DFT results

tetragonal GaTaO4 (space group I41md) / PET-OMAD-S (machine-learned potential) / atomic volume 11 Å^3/atom
tetragonal Ba3SrNi4Si4 (space group I4mm) / PBEsol / density of electronic states g(E) within roughly 0.4 eV on either side of the Fermi level 0.729 states/eV per atom / Voigt–Reuss–Hill shear modulus 15.84 GPa / Hill Young's modulus E_H 39.14 GPa / highest Gamma-point phonon wavenumber of the calculated cell 359.7 cm⁻¹ / enthalpy of mixing ΔH_mix from the P4/nmm end members BaNiSi and SrNiSi 0.502 meV atom⁻¹ / isotropic Poisson ratio (VRH) 0.235
rhombohedral Ni6In5Sn (space group R32) / r2SCAN / ΔE_f -0.1 eV atom⁻¹
tetragonal Ba2AuSb (space group P4/mmm) / r2SCAN / atomic volume 35 Å^3/atom
Cd4HgSeTe4 (space group R3m) / PBEsol / lowest optical-branch frequency at the BZ center (negative for an imaginary mode) 18.40 cm⁻¹ / average lattice thermal conductivity at room temperature 2.020 W m⁻¹ K⁻¹ / phonon thermal conductivity perpendicular to the c-axis at room temperature 2.281 W m⁻¹ K⁻¹ / orientation-averaged phonon thermal conductivity at room temperature for isotopically pure material 2.038 W m⁻¹ K⁻¹
YMo2Al4 (space group I4/mmm) / MACE-MPA-0 (machine-learned potential) / ΔE_f -0.4 eV atom⁻¹
orthorhombic CuZnCl3 (space group Cmc21) / PET-MAD-S 1.6+D3(BJ) (machine-learned potential) (remark: without LO-TO splitting) / top zone-centre optical mode 315 cm⁻¹
rhombohedral InGaN2 (space group R-3m), under biaxial strain of +1.6% in the (10-10) plane / r2SCAN / elastic strain energy 6.153 meV atom⁻¹ / half-trace of the in-plane stress tensor (compression negative) 5.617 GPa